## tetragonal RbIF4(100) surface (I4/mcm, #140)
r2SCAN+rVV10 results
surface formation energy: 0.20 J m⁻²

## trigonal LiTa2Se4(0001) surface (P-3m1, #164)
r2SCAN+rVV10 results
surface formation energy: 0.20 J m⁻²

## trigonal CaSnTeO6(10-12) surface (P312, #149)
DFT (r2SCAN) results
remark: may be polar
surface formation energy: 1.20 J m⁻²

## tetragonal BaPdGa6(201) surface (P4/mmm, #123)
DFT (r2SCAN) results
surface formation energy: 0.87 J m⁻²

## cubic Ag3HfTe4(100) surface (P-43m, #215)
DFT (r2SCAN) results
surface formation energy: 0.29 J m⁻²

## tetragonal Tl2SeBr4Cl2(112) surface (I4/mmm, #139)
DFT (r2SCAN) results
surface formation energy: 0.09 J m⁻²

## triclinic LiCrMo2O8(10-1) surface (P-1, #2)
r2SCAN+U results
surface formation energy: 0.48 J m⁻²

## trigonal Sc3AgGa2(0001) surface (P-3m1, #164)
DFT (r2SCAN) results
surface formation energy: 1.34 J m⁻²

## monoclinic Sr2CaWO6(10-1) surface (P21/c, #14)
DFT (r2SCAN) results
surface formation energy: 1.19 J m⁻²

## tetragonal SrCuTeF(112) surface (P4/nmm, #129)
r2SCAN+rVV10 results
surface formation energy: 0.62 J m⁻²

## rhombohedral Y3VO6(0001) surface (R-3, #148)
DFT (r2SCAN) results
remark: may be polar
surface formation energy: 1.38 J m⁻²

## orthorhombic AlAsO3(201) surface (Pnma, #62)
r2SCAN+rVV10 results
remark: perhaps lowered by a distortion
surface formation energy: 0.71 J m⁻²

## hexagonal YCo4B(11-20) surface (P6/mmm, #191)
DFT (r2SCAN) results
surface formation energy: 2.17 J m⁻²

## orthorhombic Ta4W3Ru(112) surface (Pmmm, #47)
DFT (r2SCAN) results
surface formation energy: 3.13 J m⁻²

## orthorhombic YFe5Ga7(101) surface (Imm2, #44)
DFT (r2SCAN) results
surface formation energy: 1.47 J m⁻²

## rhombohedral KSr6(10-10) surface (R-3, #148)
DFT (r2SCAN) results
surface formation energy: 0.29 J m⁻²